Simulation summary

At the r2SCAN+SOC level, Ba<sub>4</sub>Ga (I4/m, tetragonal) shows a volume per atom of 51.2 Å^3/atom.
According to DFT-r2SCAN, KCl3 (R-3m) has a volume per atom of 38.5 Å^3/atom.
According to rev-vdW-DF2, AlGaS<sub>2</sub>Se (Cmc2<sub>1</sub>, orthorhombic) has a volume per atom of 20.8 Å^3/atom.
At the DFT-r2SCAN level, Ag<sub>3</sub>Ga<sub>2</sub>FeSeS<sub>5</sub> (P1, triclinic) shows a volume per atom of 21.9 Å^3/atom.
According to PET-MAD-S 1.6 (machine-learned potential), Ta<sub>2</sub>Nb<sub>2</sub>SiC<sub>2</sub> (R3m, rhombohedral) (R3m-ordered, unlike-pair fraction 43%) has a volume per atom of 13.9 Å^3/atom.
At the DFT-r2SCAN level, RuRe3 (P21/m) shows a volume per atom of 14.5 Å^3/atom.
At the TM level, Ta3Nb3Pt2 (Pmm2) shows a volume per atom of 17.1 Å^3/atom.
According to r2SCAN+D3(BJ), N3Cl (Cmc21) has a volume per atom of 16.6 Å^3/atom.
According to DFT-r2SCAN, SrCaMg<sub>2</sub>Ag<sub>4</sub> (Pmm2, orthorhombic) (ε<sub>biax</sub> = +1.2% in the (010) plane) has a volume per atom of 24.8 Å^3/atom.
According to TM, potassium cyanide (R3m, rhombohedral) (pressurized to 10 GPa) has a volume per atom of 14.5 Å^3/atom.
At the DFT (LDA) level, Ca<sub>2</sub>PdH<sub>4</sub> (I4/mmm, tetragonal) shows a volume per atom of 11.4 Å^3/atom.
According to DFT-r2SCAN, MgZnSiAl<sub>2</sub> (I4mm, tetragonal) (+2% [110] uniaxial strain) has a volume per atom of 17.7 Å^3/atom.